DFT results

[RPBE on r2SCAN geometries] ZrC (space group Fm-3m, No. 225), Mn diffusion by exchange with a vacancy, substitutional on the C site, paired with V_C (remark: the same calculation in r2SCAN missed its lab check; a lower path may be missing): diffusion activation energy at constant vacancy concentration = 1.64 eV
[optB86b-vdW on r2SCAN geometries] Nb4N3 (space group I4/mmm, No. 139), Si diffusion by exchange with a vacancy, substitutional on the Nb site, paired with V_Nb (remark: the same calculation in r2SCAN missed its lab check): diffusion activation energy at constant vacancy concentration = 3.16 eV
[optB86b-vdW on r2SCAN geometries] Ru2Al3 (space group I4/mmm, No. 139), Si diffusion by exchange with a vacancy, starting from Si_Ru + V_Ru, lowest-energy pair with Si moved to the Al site (remark: the same calculation in r2SCAN missed its lab check; may not be converged with the cell's size; an upper bound): diffusion activation energy at constant vacancy concentration = 2.00 eV
[optB86b-vdW on r2SCAN geometries] IrAl (space group Pm-3m, No. 221), Li diffusion by exchange with a vacancy, substitutional on the Al site, paired with V_Al (remark: the same calculation in r2SCAN missed its lab check; may not be converged with the cell's size; an upper bound): diffusion activation energy at constant vacancy concentration = 2.68 eV
[optB86b-vdW on r2SCAN geometries] RuTi (space group Pm-3m, No. 221), Re diffusion by exchange with a vacancy, substitutional on the Ti site, paired with V_Ti (remark: the same calculation in r2SCAN missed its lab check; may not be converged with the cell's size): diffusion activation energy at constant vacancy concentration = 3.33 eV
[optB86b-vdW on r2SCAN geometries] TiAlN2 (space group I4_1/amd, No. 141), Sb diffusion by exchange with a vacancy, ordered-alloy cell, substitutional defect at N as a complex with a N monovacancy (remark: the same calculation in r2SCAN missed its lab check): diffusion activation energy at constant vacancy concentration = 2.47 eV
[PBEsol on r2SCAN geometries] VN (space group P-6m2, No. 187), Zn diffusion by exchange with a vacancy, substitutional on the N site, paired with V_N (remark: the same calculation in r2SCAN missed its lab check; an upper bound; a structure wasn't relaxed in its final electronic state): diffusion activation energy at constant vacancy concentration = 2.36 eV
[optB86b-vdW on r2SCAN geometries] MoC (space group P-6m2), Cd migration by the vacancy mechanism, on C's site, paired with a vacancy of C (remark: the same calculation in r2SCAN missed its lab check; an upper bound): diffusion activation energy at constant vacancy concentration = 1.88 eV
[PBEsol on r2SCAN geometries] MoN (space group Pnma, No. 62), Os diffusion by exchange with a vacancy, replacing molybdenum, paired with a molybdenum vacancy, with b < c < a (remark: the same calculation in r2SCAN missed its lab check; the perfect host can distort, which makes this less sure): diffusion activation energy at constant vacancy concentration = 2.93 eV
[r2SCAN] MoP (space group P-6m2, No. 187), Re diffusion by exchange with a vacancy, substitutional on the Mo site, paired with V_Mo (remark: this method missed its lab check): diffusion activation energy at constant vacancy concentration = 3.96 eV
[RPBE on r2SCAN geometries] WC (space group P-6m2, No. 187), Ca diffusion by exchange with a vacancy, substitutional on the W site, paired with V_W (remark: the same calculation in r2SCAN missed its lab check; may not be converged with the cell's size): diffusion activation energy at constant vacancy concentration = 2.79 eV
[optB86b-vdW on r2SCAN geometries] TiAl3 (space group I4/mmm, No. 139), vanadium diffusion by exchange with a vacancy, from substitutional V on the Al sublattice plus an Al vacancy, the most stable pair having V on an Ti site (remark: the same calculation in r2SCAN missed its lab check; a lower, disordered structure isn't counted; an upper bound): diffusion activation energy at constant vacancy concentration = 0.92 eV
[RPBE on r2SCAN geometries] Ni2Al3 (space group P-3m1, No. 164), Sn diffusion by exchange with a vacancy, substitutional on the Al site, paired with V_Al (remark: the same calculation in r2SCAN missed its lab check; an upper bound): diffusion activation energy at constant vacancy concentration = 0.60 eV
[optB86b-vdW on r2SCAN geometries] NiAl (space group Pm-3m, No. 221), Cd diffusion by exchange with a vacancy, substitutional on the Al site, paired with V_Al (remark: the same calculation in r2SCAN missed its lab check; an upper bound): diffusion activation energy at constant vacancy concentration = 1.70 eV
[PBEsol on r2SCAN geometries] NiSi (space group Pnma, No. 62), Ir diffusion by exchange with a vacancy, Ni-substitutional, in a pair with V_Ni, axes chosen so that c > a > b (remark: the same calculation in r2SCAN missed its lab check): diffusion activation energy at constant vacancy concentration = 2.74 eV
[PBEsol on r2SCAN geometries] HfC (space group Fm-3m), Zn migration by the vacancy mechanism, on Hf's site, paired with a vacancy of Hf (remark: the same calculation in r2SCAN missed its lab check): diffusion activation energy at constant vacancy concentration = 2.84 eV
[optB86b-vdW on r2SCAN geometries] NbAl3 (space group I4/mmm, No. 139), Fe diffusion by exchange with a vacancy, substitutional on the Al site, paired with V_Al (remark: the same calculation in r2SCAN missed its lab check): diffusion activation energy at constant vacancy concentration = 1.09 eV
[r2SCAN] TaN (space group P-6m2, No. 187), Rh diffusion by exchange with a vacancy, substitutional on the N site, paired with V_N (remark: this method missed its lab check): diffusion activation energy at constant vacancy concentration = 3.08 eV
[r2SCAN] IrSi (space group Pnma, No. 62), Y diffusion by exchange with a vacancy, Ir-substitutional, in a pair with V_Ir, axes chosen so that c > a > b (remark: this method missed its lab check; the whole cell distorts, so it may depend on the cell's size; an upper bound): diffusion activation energy at constant vacancy concentration = 1.66 eV
[optB86b-vdW on r2SCAN geometries] RhAl (space group Pm-3m, No. 221), Sb diffusion by exchange with a vacancy, starting from Sb_Rh + V_Rh, lowest-energy pair with Sb moved to the Al site (remark: the same calculation in r2SCAN missed its lab check; may not be converged with the cell's size; an upper bound): diffusion activation energy at constant vacancy concentration = 2.88 eV
[PBEsol on r2SCAN geometries] NiSi2 (space group Fm-3m), Hf migration by the vacancy mechanism, on Ni's site, paired with a vacancy of Ni (remark: the same calculation in r2SCAN missed its lab check): diffusion activation energy at constant vacancy concentration = 1.42 eV
[r2SCAN] Ta2C (space group P-3m1, No. 164), Nb diffusion by exchange with a vacancy, substitutional on the Ta site, paired with V_Ta (remark: this method missed its lab check): diffusion activation energy at constant vacancy concentration = 3.12 eV
[RPBE on r2SCAN geometries] RuAl (space group Pm-3m, No. 221), Si diffusion by exchange with a vacancy, starting from Si_Ru + V_Ru, lowest-energy pair with Si moved to the Al site (remark: the same calculation in r2SCAN missed its lab check): diffusion activation energy at constant vacancy concentration = 0.83 eV
[optB86b-vdW on r2SCAN geometries] TaB2 (space group P6/mmm, No. 191), Pd diffusion by exchange with a vacancy, substitutional on the Ta site, paired with V_Ta (remark: the same calculation in r2SCAN missed its lab check): diffusion activation energy at constant vacancy concentration = 4.86 eV
[optB86b-vdW on r2SCAN geometries] V2N (space group P-31m), Li migration by the vacancy mechanism, on V's site, paired with a vacancy of V (remark: the same calculation in r2SCAN missed its lab check; a structure wasn't relaxed in its final electronic state): diffusion activation energy at constant vacancy concentration = 2.47 eV
[optB86b-vdW on r2SCAN geometries] Ni2Si (space group Pnma), Pt migration by the vacancy mechanism, on Ni's site, paired with a vacancy of Ni, axes b < a < c (remark: the same calculation in r2SCAN missed its lab check): diffusion activation energy at constant vacancy concentration = 1.12 eV
[RPBE on r2SCAN geometries] ScAl (space group Pm-3m, No. 221), Mg diffusion by exchange with a vacancy, substitutional on the Al site, paired with V_Al (remark: the same calculation in r2SCAN missed its lab check; the whole cell distorts, so it may depend on the cell's size; an upper bound): diffusion activation energy at constant vacancy concentration = 2.54 eV
[optB86b-vdW on r2SCAN geometries] OsAl (space group Pm-3m, No. 221), Na diffusion by exchange with a vacancy, substitutional on the Os site, paired with V_Os (remark: the same calculation in r2SCAN missed its lab check; an upper bound): diffusion activation energy at constant vacancy concentration = 2.49 eV
[optB86b-vdW on r2SCAN geometries] IrO2 (space group P4_2/mnm, No. 136), vanadium diffusion by exchange with a vacancy, substitutional on the Ir site, paired with V_Ir (remark: the same calculation in r2SCAN missed its lab check): diffusion activation energy at constant vacancy concentration = 3.85 eV
[RPBE on r2SCAN geometries] CuAl2 (space group I4/mcm), Ir migration by the vacancy mechanism, starting from Ir on Al's site and a vacancy of Al, whose lowest pair has Ir moved to Cu's site (remark: the same calculation in r2SCAN missed its lab check; a lower, disordered structure isn't counted): diffusion activation energy at constant vacancy concentration = 0.62 eV
[RPBE on r2SCAN geometries] Ni3Si (space group Pm-3m, No. 221), Ta diffusion by exchange with a vacancy, substitutional on the Ni site, paired with V_Ni (remark: the same calculation in r2SCAN missed its lab check; an upper bound): diffusion activation energy at constant vacancy concentration = 0.60 eV
[r2SCAN] Pd2Si (space group P-62m, No. 189), Zn diffusion by exchange with a vacancy, substitutional on the Pd site, paired with V_Pd (remark: this method missed its lab check): diffusion activation energy at constant vacancy concentration = 1.01 eV